DFT results

1. SrMg4Ge2 [P42/mnm]: DFT (r2SCAN) average Bader volume of Sr 20.8 Å3, average Bader volume of Mg 9.5 Å3, average Bader volume of Ge 48.0 Å3
2. Ga2TeSeS [Cc]: r²SCAN+rVV10 average Bader volume of Ga 14.9 Å3, average Bader volume of Te 39.3 Å3, average Bader volume of Se 32.0 Å3, average Bader volume of S 28.0 Å3
3. ScCoIrGa [F-43m]: DFT (r2SCAN) average Bader volume of Sc 9.2 Å3, average Bader volume of Co 13.6 Å3, average Bader volume of Ir 22.0 Å3, average Bader volume of Ga 12.7 Å3
4. ordered K0.5Na0.5ScCl4 [P2/m]: r²SCAN+rVV10 average Bader volume of K 19.6 Å3, average Bader volume of Na 9.7 Å3, average Bader volume of Sc 9.8 Å3, average Bader volume of Cl 32.9 Å3
5. TlBiGeS3 [P21/m]: r²SCAN+rVV10 average Bader volume of Tl 30.2 Å3, average Bader volume of Bi 21.3 Å3, average Bader volume of Ge 17.4 Å3, average Bader volume of S 29.0 Å3
6. ordered Zr0.1875Ti0.8125 [Amm2]: DFT (r2SCAN) average Bader volume of Zr 22.5 Å3, average Bader volume of Ti 17.5 Å3
7. Ba2AgAu6Ga [R-3m]: DFT (r2SCAN) average Bader volume of Ba 29.2 Å3, average Bader volume of Ag 20.6 Å3, average Bader volume of Au 26.9 Å3, average Bader volume of Ga 12.9 Å3
8. Ca4GaNbO8 [P21/c]: DFT (r2SCAN) average Bader volume of Ca 12.1 Å3, average Bader volume of Ga 9.2 Å3, average Bader volume of Nb 8.9 Å3, average Bader volume of O 15.1 Å3
9. Ba3CaBi2O9 [P-3m1]: DFT (r2SCAN) average Bader volume of Ba 23.9 Å3, average Bader volume of Ca 10.6 Å3, average Bader volume of Bi 12.1 Å3, average Bader volume of O 14.6 Å3
10. ZnSnF4 [C2/c]: DFT (r2SCAN) average Bader volume of Zn 8.7 Å3, average Bader volume of Sn 23.7 Å3, average Bader volume of F 15.5 Å3
11. Au2Pb [Fd-3m]: DFT (r2SCAN) average Bader volume of Au 20.7 Å3, average Bader volume of Pb 23.6 Å3
12. CaFeSi [P4/nmm]: DFT (r2SCAN) average Bader volume of Ca 14.7 Å3, average Bader volume of Fe 14.4 Å3, average Bader volume of Si 28.5 Å3
13. Sr2MgIr4Sn3 [P-4m2]: DFT (r2SCAN) average Bader volume of Sr 18.4 Å3, average Bader volume of Mg 6.2 Å3, average Bader volume of Ir 28.3 Å3, average Bader volume of Sn 20.6 Å3
14. Sc2Pt4Al3 [Cmce]: DFT (r2SCAN) average Bader volume of Sc 10.9 Å3, average Bader volume of Pt 27.4 Å3, average Bader volume of Al 5.8 Å3
15. Ca2Cu3AgP4 [P-4m2]: DFT (r2SCAN) average Bader volume of Ca 13.2 Å3, average Bader volume of Cu 13.2 Å3, average Bader volume of Ag 17.8 Å3, average Bader volume of P 20.6 Å3
16. 2-manganese tetraphosphide: DFT (r2SCAN) average Bader volume of Mn 10.0 Å3, average Bader volume of P 15.6 Å3
17. BaCaIrGa [R3m]: r²SCAN+rVV10 average Bader volume of Ba 38.8 Å3, average Bader volume of Ca 30.4 Å3, average Bader volume of Ir 37.2 Å3, average Bader volume of Ga 21.4 Å3
18. La2NiSnO6 [P21/c]: r²SCAN+U average Bader volume of La 17.8 Å3, average Bader volume of Ni 8.8 Å3, average Bader volume of Sn 9.5 Å3, average Bader volume of O 12.6 Å3
19. AgMnScBr6 [P-31c]: r²SCAN+U+rVV10 average Bader volume of Ag 20.2 Å3, average Bader volume of Mn 12.1 Å3, average Bader volume of Sc 10.3 Å3, average Bader volume of Br 33.8 Å3
20. Mg5Pt2AgIn2 [P4/mbm]: DFT (r2SCAN) average Bader volume of Mg 6.9 Å3, average Bader volume of Pt 34.2 Å3, average Bader volume of Ag 36.6 Å3, average Bader volume of In 28.2 Å3
21. C7H12ClCuN5O6 [P-1]: r²SCAN+rVV10 average Bader volume of Cu 10.2 Å3, average Bader volume of C 6.9 Å3, average Bader volume of O 16.2 Å3, average Bader volume of N 13.0 Å3, average Bader volume of H 3.9 Å3, average Bader volume of Cl 29.6 Å3
22. MgBi2 [Cmcm]: r²SCAN+rVV10 average Bader volume of Mg 7.7 Å3, average Bader volume of Bi 40.0 Å3
23. MnPt5Zn2 [I4/mmm]: DFT (r2SCAN) average Bader volume of Mn 9.9 Å3, average Bader volume of Pt 17.5 Å3, average Bader volume of Zn 9.9 Å3
24. SrLa2Ni4Ga2 [C2/m]: DFT (r2SCAN) average Bader volume of Sr 19.4 Å3, average Bader volume of La 23.7 Å3, average Bader volume of Ni 18.0 Å3, average Bader volume of Ga 19.8 Å3